Relaxed structures from a DFT study of Sn at the coincidence interface of Cu(111) with W(110)

They can include metastable forms and reference structures, such as a clean host or a free molecule. Learned potentials proposed many of the starting structures, and made any amorphous part.

A periodic cell (Cu119SnW64), relaxed in r2SCAN with the first 36 atoms held:
184
Lattice="0 8.7579 0 -12.641 0 0 0 0.7303 21.6054" pbc="T T T"
W -0.008 2.207 18.65
W -1.585 4.397 18.65
W -0.008 6.586 18.65
W -1.585 8.776 18.65
W -6.326 2.131 18.687
W -9.49 2.154 18.694
W -3.163 2.186 18.675
W -7.908 4.32 18.687
W -4.744 4.343 18.694
W -11.07 4.376 18.675
W -9.49 6.533 18.694
W -6.326 6.51 18.687
W -3.163 6.565 18.675
W -7.908 8.699 18.687
W -4.744 8.722 18.694
W -11.07 8.755 18.675
Cu -0.149 0.766 20.852
Cu -2.719 0.875 20.915
Cu -7.755 1.314 20.92
Cu -1.443 2.955 20.852
Cu -11.514 3.065 20.915
Cu -6.479 3.503 20.92
Cu -0.149 5.145 20.852
Cu -2.719 5.254 20.915
Cu -7.755 5.693 20.92
Cu -1.443 7.334 20.852
Cu -11.514 7.444 20.915
Cu -6.479 7.882 20.92
Cu -10.264 1.044 20.977
Cu -5.219 1.21 20.967
Cu -3.969 3.233 20.977
Cu -9.015 3.4 20.967
Cu -10.264 5.423 20.977
Cu -5.219 5.589 20.967
Cu -3.969 7.612 20.977
Cu -9.015 7.779 20.967
Cu -0.139 1.708 1.345
Cu -1.409 3.896 1.336
Cu -0.136 6.09 1.337
Cu -1.411 8.274 1.341
Cu -2.685 1.736 1.371
Cu -10.224 1.807 1.414
Cu -7.71 1.892 1.433
Cu -5.225 1.854 1.434
Cu -11.504 3.933 1.377
Cu -3.964 3.989 1.405
Cu -8.961 4.052 1.435
Cu -6.475 4.079 1.426
Cu -2.684 6.118 1.368
Cu -10.224 6.187 1.41
Cu -5.228 6.237 1.432
Cu -7.717 6.274 1.426
Cu -11.502 8.315 1.373
Cu -8.959 8.435 1.433
Cu -3.962 8.363 1.415
Cu -6.471 8.458 1.433
Cu -1.384 1.029 3.409
Cu -11.492 1.058 3.428
Cu -2.648 3.23 3.409
Cu -0.119 3.227 3.407
Cu -11.49 5.438 3.42
Cu -3.921 5.45 3.443
Cu -1.37 5.416 3.387
Cu -2.647 7.606 3.428
Cu -0.113 7.611 3.401
Cu -8.957 1.105 3.494
Cu -6.441 1.106 3.513
Cu -3.919 1.051 3.452
Cu -10.225 3.271 3.464
Cu -7.701 3.301 3.509
Cu -5.19 3.281 3.477
Cu -8.964 5.484 3.489
Cu -6.461 5.492 3.489
Cu -10.224 7.653 3.456
Cu -7.703 7.685 3.507
Cu -5.188 7.653 3.497
Cu -2.57 4.711 5.421
Cu -10.214 0.343 5.52
Cu -2.604 0.296 5.491
Cu -0.082 0.308 5.478
Cu -11.474 2.509 5.497
Cu -3.881 2.473 5.461
Cu -1.338 2.484 5.471
Cu -10.213 4.72 5.517
Cu -0.074 4.688 5.471
Cu -5.199 4.761 5.488
Cu -11.466 6.891 5.487
Cu -3.879 6.903 5.519
Cu -1.327 6.879 5.463
Cu -5.156 0.337 5.556
Cu -7.686 0.376 5.579
Cu -8.951 2.551 5.557
Cu -6.427 2.558 5.573
Cu -7.699 4.757 5.57
Cu -8.954 6.935 5.551
Cu -6.433 6.945 5.572
Cu -2.516 6.214 7.55
Cu -2.515 1.704 7.564
Cu -0.038 1.703 7.572
Cu -10.207 1.774 7.58
Cu -5.164 1.788 7.621
Cu -7.682 1.876 7.646
Cu -11.437 3.921 7.564
Cu -1.222 3.898 7.56
Cu -8.951 4.027 7.61
Sn -3.837 4.008 7.584
Cu -0.044 6.094 7.56
Cu -10.207 6.158 7.574
Cu -7.683 6.267 7.639
Cu -5.158 6.314 7.634
Cu -11.453 8.296 7.564
Cu -1.279 8.3 7.552
Cu -8.948 8.408 7.611
Cu -3.836 8.39 7.585
Cu -6.466 4.086 7.657
Cu -6.42 8.451 7.654
Cu -3.832 1.175 9.65
Cu -10.165 3.216 9.637
Cu -10.167 7.591 9.635
Cu -2.563 7.605 9.621
Cu -11.411 0.876 9.672
Cu -1.304 0.872 9.684
Cu -8.924 1.199 9.675
Cu -0.025 3.006 9.707
Cu -2.528 3.163 9.696
Cu -7.671 3.526 9.748
Cu -11.416 5.263 9.665
Cu -1.307 5.253 9.671
Cu -8.921 5.579 9.668
Cu -3.817 5.615 9.699
Cu -0.044 7.389 9.697
Cu -7.666 7.908 9.742
Cu -5.091 7.9 9.72
Cu -6.381 1.387 9.769
Cu -5.111 3.525 9.787
Cu -6.38 5.774 9.774
W -11.071 2.191 11.922
W -1.591 2.196 11.94
W -9.493 4.351 11.927
W -3.181 4.364 11.938
W -0.017 4.399 11.927
W -11.074 6.569 11.919
W -1.602 6.58 11.913
W -9.493 8.73 11.929
W -3.18 8.742 11.921
W -0.012 8.774 11.928
W -7.914 2.136 11.957
W -4.757 2.14 11.956
W -6.344 4.324 11.976
W -7.919 6.516 11.958
W -4.769 6.528 11.956
W -6.34 8.699 11.967
W -6.335 2.147 14.195
W -9.495 2.165 14.179
W -3.174 2.17 14.176
W -0.01 2.188 14.167
W -7.919 4.341 14.193
W -4.754 4.347 14.188
W -11.074 4.37 14.168
W -1.594 4.376 14.166
W -9.496 6.543 14.179
W -6.337 6.529 14.197
W -3.174 6.553 14.172
W -0.014 6.568 14.162
W -11.073 8.747 14.168
W -7.917 8.72 14.191
W -4.754 8.725 14.187
W -1.594 8.751 14.164
W -11.069 2.178 16.432
W -4.749 2.16 16.448
W -1.589 2.188 16.424
W -9.492 4.352 16.444
W -3.17 4.366 16.435
W -0.007 4.379 16.423
W -7.912 6.529 16.45
W -4.749 6.54 16.448
W -11.069 6.557 16.432
W -1.59 6.568 16.424
W -9.491 8.73 16.443
W -3.169 8.745 16.435
W -0.008 8.757 16.422
W -7.913 2.15 16.45
W -6.331 4.339 16.452
W -6.33 8.718 16.452

A slab (Cu120SnW64), relaxed in r2SCAN with the first 36 atoms held:
185
Lattice="0 8.7579 0 -12.641 0 0 0 0 32.29" pbc="T T F"
W -1.585 0.018 13.183
W -6.325 2.131 13.22
W -9.49 2.154 13.227
W -3.163 2.186 13.208
W -0.008 2.207 13.183
W -7.908 4.32 13.22
W -4.744 4.343 13.227
W -11.07 4.376 13.208
W -1.585 4.397 13.183
W -9.49 6.533 13.227
W -6.325 6.51 13.22
W -3.163 6.565 13.208
W -0.008 6.586 13.183
W -7.908 8.699 13.22
W -4.744 8.722 13.227
W -11.07 8.755 13.208
Cu -0.149 0.766 15.385
Cu -2.719 0.875 15.448
Cu -1.443 2.955 15.385
Cu -11.514 3.065 15.448
Cu -0.149 5.145 15.385
Cu -2.719 5.254 15.448
Cu -1.443 7.334 15.385
Cu -11.514 7.444 15.448
Cu -10.264 1.044 15.509
Cu -5.218 1.21 15.499
Cu -7.754 1.314 15.452
Cu -3.969 3.233 15.509
Cu -9.015 3.4 15.499
Cu -6.479 3.503 15.452
Cu -10.264 5.423 15.509
Cu -5.218 5.589 15.499
Cu -7.754 5.693 15.452
Cu -3.969 7.612 15.509
Cu -9.015 7.779 15.499
Cu -6.479 7.882 15.452
Sn -0.004 2.179 4.263
W -0.007 0 6.441
W -0.005 4.35 6.441
W -10.993 2.174 6.481
W -7.902 2.167 6.517
W -4.754 2.17 6.515
W -1.661 2.174 6.477
W -9.474 4.37 6.507
W -6.329 4.362 6.507
W -3.181 4.373 6.501
W -7.906 6.546 6.512
W -4.751 6.549 6.51
W -11.072 6.553 6.504
W -1.581 6.552 6.5
W -9.475 8.727 6.505
W -6.328 8.73 6.507
W -3.181 8.73 6.503
W -9.483 2.168 8.71
W -6.327 2.166 8.704
W -3.171 2.174 8.704
W -0.006 2.177 8.678
W -11.065 4.363 8.687
W -7.906 4.358 8.704
W -4.75 4.361 8.701
W -1.589 4.367 8.682
W -9.488 6.548 8.703
W -6.328 6.545 8.707
W -3.166 6.552 8.697
W -0.006 6.556 8.679
W -11.065 8.741 8.687
W -7.905 8.732 8.704
W -4.749 8.735 8.702
W -1.588 8.744 8.682
W -1.585 2.186 10.948
W -0.005 4.376 10.946
W -0.005 8.754 10.946
W -11.068 2.178 10.957
W -7.91 2.155 10.976
W -4.745 2.165 10.973
W -6.327 4.345 10.977
W -9.49 4.355 10.972
W -3.165 4.367 10.961
W -7.909 6.534 10.974
W -4.746 6.543 10.971
W -11.066 6.556 10.96
W -1.587 6.565 10.95
W -9.49 8.732 10.971
W -6.327 8.723 10.977
W -3.165 8.745 10.962
Cu -11.528 0.283 17.525
Cu -1.431 0.25 17.494
Cu -0.16 2.441 17.494
Cu -2.705 2.471 17.525
Cu -1.431 4.629 17.494
Cu -11.528 4.662 17.525
Cu -0.16 6.819 17.494
Cu -2.705 6.85 17.525
Cu -3.982 0.341 17.56
Cu -8.986 0.397 17.577
Cu -6.494 0.425 17.569
Cu -10.25 2.532 17.56
Cu -7.737 2.615 17.568
Cu -5.245 2.585 17.577
Cu -3.982 4.72 17.56
Cu -8.986 4.776 17.577
Cu -6.494 4.804 17.568
Cu -10.25 6.911 17.559
Cu -7.737 6.994 17.568
Cu -5.246 6.964 17.577
Cu -11.536 1.78 19.586
Cu -9.002 1.819 19.637
Cu -6.488 1.825 19.643
Cu -3.963 1.799 19.613
Cu -1.427 1.764 19.569
Cu -10.267 3.991 19.615
Cu -7.743 4.016 19.644
Cu -5.229 4.007 19.635
Cu -2.695 3.967 19.585
Cu -0.162 3.954 19.569
Cu -1.427 6.143 19.569
Cu -11.536 6.159 19.586
Cu -9.002 6.198 19.637
Cu -6.488 6.204 19.643
Cu -3.964 6.178 19.613
Cu -2.695 8.346 19.585
Cu -0.162 8.333 19.569
Cu -10.267 8.37 19.615
Cu -7.743 8.394 19.644
Cu -5.229 8.386 19.636
Cu -0.163 1.049 21.643
Cu -1.427 3.238 21.642
Cu -0.163 5.428 21.643
Cu -1.427 7.617 21.642
Cu -10.276 1.068 21.678
Cu -7.748 1.08 21.706
Cu -5.221 1.076 21.693
Cu -2.691 1.056 21.654
Cu -11.54 3.247 21.657
Cu -9.011 3.266 21.696
Cu -6.484 3.269 21.705
Cu -3.956 3.256 21.674
Cu -10.276 5.447 21.678
Cu -2.691 5.435 21.654
Cu -7.748 5.459 21.706
Cu -5.221 5.455 21.693
Cu -11.541 7.625 21.657
Cu -9.011 7.645 21.696
Cu -6.484 7.648 21.705
Cu -3.955 7.635 21.674
Cu -11.541 0.322 23.717
Cu -3.953 0.327 23.731
Cu -1.425 0.317 23.704
Cu -10.277 2.518 23.734
Cu -5.217 2.522 23.748
Cu -2.688 2.51 23.715
Cu -0.163 2.507 23.705
Cu -11.541 4.701 23.717
Cu -9.013 4.712 23.75
Cu -3.953 4.706 23.731
Cu -1.425 4.696 23.704
Cu -10.277 6.897 23.734
Cu -5.217 6.901 23.748
Cu -2.688 6.889 23.715
Cu -0.163 6.886 23.705
Cu -9.012 0.333 23.75
Cu -6.482 0.335 23.757
Cu -7.748 2.525 23.758
Cu -6.482 4.714 23.757
Cu -7.748 6.904 23.758
Cu -11.541 1.78 25.763
Cu -9.013 1.789 25.79
Cu -6.478 1.79 25.795
Cu -3.945 1.784 25.773
Cu -1.422 1.776 25.752
Cu -10.278 3.974 25.777
Cu -7.745 3.98 25.796
Cu -5.21 3.977 25.787
Cu -2.683 3.969 25.759
Cu -0.161 3.966 25.753
Cu -11.541 6.159 25.763
Cu -9.013 6.168 25.79
Cu -6.478 6.169 25.795
Cu -3.945 6.162 25.773
Cu -1.422 6.156 25.752
Cu -2.683 8.348 25.76
Cu -0.161 8.345 25.753
Cu -10.278 8.353 25.777
Cu -7.746 8.359 25.796
Cu -5.211 8.356 25.787

A slab (Cu119SnW64), relaxed in r2SCAN with the first 36 atoms held:
184
Lattice="0 8.7579 0 -12.641 0 0 0 0 32.29" pbc="T T F"
W -1.585 0.018 13.183
W -6.325 2.131 13.22
W -9.49 2.154 13.227
W -3.163 2.186 13.208
W -0.008 2.207 13.183
W -7.908 4.32 13.22
W -4.744 4.343 13.227
W -11.07 4.376 13.208
W -1.585 4.397 13.183
W -9.49 6.533 13.227
W -6.325 6.51 13.22
W -3.163 6.565 13.208
W -0.008 6.586 13.183
W -7.908 8.699 13.22
W -4.744 8.722 13.227
W -11.07 8.755 13.208
Cu -0.149 0.766 15.385
Cu -2.719 0.875 15.448
Cu -1.443 2.955 15.385
Cu -11.514 3.065 15.448
Cu -0.149 5.145 15.385
Cu -2.719 5.254 15.448
Cu -1.443 7.334 15.385
Cu -11.514 7.444 15.448
Cu -10.264 1.044 15.509
Cu -5.218 1.21 15.499
Cu -7.754 1.314 15.452
Cu -3.969 3.233 15.509
Cu -9.015 3.4 15.499
Cu -6.479 3.503 15.452
Cu -10.264 5.423 15.509
Cu -5.218 5.589 15.499
Cu -7.754 5.693 15.452
Cu -3.969 7.612 15.509
Cu -9.015 7.779 15.499
Cu -6.479 7.882 15.452
W -11.064 2.173 6.5
W -7.906 2.168 6.506
W -4.749 2.17 6.504
W -1.587 2.175 6.496
W -9.485 4.36 6.504
W -6.328 4.357 6.506
W -3.169 4.363 6.5
W -0.005 4.365 6.496
W -7.906 6.547 6.506
W -4.749 6.549 6.504
W -11.064 6.552 6.5
W -1.587 6.554 6.496
W -9.485 8.739 6.504
W -6.328 8.736 6.506
W -3.169 8.742 6.5
W -0.005 8.744 6.496
W -9.486 2.17 8.698
W -6.327 2.167 8.701
W -3.168 2.174 8.693
W -0.006 2.177 8.687
W -11.066 4.364 8.693
W -7.906 4.356 8.701
W -4.748 4.359 8.699
W -1.587 4.367 8.687
W -9.485 6.549 8.698
W -6.327 6.545 8.701
W -3.168 6.553 8.693
W -0.006 6.556 8.687
W -11.066 8.742 8.693
W -7.906 8.735 8.701
W -4.748 8.738 8.699
W -1.587 8.745 8.687
W -11.065 2.178 10.961
W -7.907 2.155 10.973
W -4.748 2.165 10.97
W -1.587 2.186 10.951
W -6.327 4.345 10.973
W -9.486 4.355 10.97
W -3.169 4.367 10.96
W -0.005 4.376 10.951
W -7.907 6.534 10.973
W -4.748 6.544 10.97
W -11.064 6.557 10.961
W -1.588 6.565 10.951
W -9.486 8.734 10.97
W -6.327 8.724 10.973
W -3.169 8.746 10.96
W -0.005 8.755 10.951
Cu -11.526 0.283 17.525
Cu -1.432 0.25 17.495
Cu -0.159 2.439 17.495
Cu -2.705 2.472 17.524
Cu -1.432 4.629 17.495
Cu -11.526 4.662 17.526
Cu -0.16 6.82 17.494
Cu -2.706 6.851 17.525
Cu -3.983 0.341 17.558
Cu -8.985 0.398 17.575
Cu -6.494 0.426 17.568
Cu -10.249 2.533 17.559
Cu -7.737 2.617 17.568
Cu -5.246 2.586 17.577
Cu -3.983 4.721 17.559
Cu -8.985 4.777 17.577
Cu -6.494 4.807 17.57
Cu -10.248 6.911 17.559
Cu -7.736 6.994 17.568
Cu -5.246 6.964 17.577
Cu -11.534 1.778 19.586
Cu -9 1.819 19.635
Cu -6.487 1.825 19.643
Cu -3.964 1.799 19.611
Cu -1.429 1.763 19.568
Cu -10.263 3.99 19.615
Cu -7.741 4.016 19.643
Cu -5.229 4.007 19.635
Cu -2.699 3.966 19.585
Cu -0.162 3.952 19.566
Cu -1.429 6.141 19.565
Cu -11.533 6.158 19.582
Cu -8.999 6.198 19.638
Cu -6.487 6.207 19.649
Cu -3.965 6.178 19.614
Cu -2.697 8.346 19.585
Cu -0.162 8.333 19.566
Cu -10.263 8.369 19.615
Cu -7.741 8.395 19.643
Cu -5.229 8.386 19.635
Cu -0.162 1.049 21.639
Cu -1.43 3.238 21.638
Cu -0.162 5.428 21.635
Cu -1.427 7.616 21.637
Cu -10.27 1.066 21.677
Cu -7.745 1.077 21.707
Cu -5.221 1.074 21.694
Cu -2.694 1.054 21.653
Cu -11.535 3.245 21.653
Cu -9.004 3.263 21.699
Cu -6.484 3.266 21.703
Cu -3.961 3.253 21.678
Cu -10.271 5.447 21.675
Cu -2.694 5.434 21.652
Cu -7.744 5.457 21.709
Cu -5.222 5.453 21.697
Cu -11.538 7.625 21.652
Cu -9.005 7.644 21.697
Cu -6.484 7.649 21.716
Cu -3.96 7.634 21.674
Cu -11.543 0.327 23.711
Cu -3.956 0.327 23.734
Cu -1.426 0.322 23.699
Cu -10.275 2.519 23.733
Cu -2.692 2.511 23.713
Cu -0.163 2.514 23.694
Cu -11.543 4.706 23.706
Cu -9.014 4.708 23.748
Cu -3.955 4.7 23.73
Cu -1.424 4.701 23.693
Cu -10.28 6.899 23.727
Cu -2.688 6.891 23.707
Cu -0.164 6.891 23.698
Cu -9.011 0.334 23.753
Cu -6.483 0.345 23.778
Cu -7.737 2.516 23.774
Cu -5.23 2.513 23.762
Cu -6.484 4.705 23.756
Cu -7.749 6.903 23.76
Cu -5.218 6.9 23.75
Cu -1.412 1.777 25.743
Cu -0.164 3.966 25.743
Cu -1.416 6.155 25.744
Cu -0.163 8.345 25.747
Cu -11.555 1.78 25.754
Cu -9.068 1.788 25.807
Cu -3.897 1.783 25.787
Cu -10.299 3.98 25.769
Cu -7.777 4.02 25.811
Cu -5.187 4.017 25.801
Cu -2.667 3.976 25.751
Cu -11.551 6.158 25.756
Cu -9.033 6.168 25.783
Cu -6.481 6.17 25.787
Cu -3.931 6.163 25.767
Cu -10.3 8.346 25.77
Cu -7.779 8.32 25.816
Cu -5.182 8.318 25.805
Cu -2.665 8.341 25.752
Sn -6.48 1.789 26.387
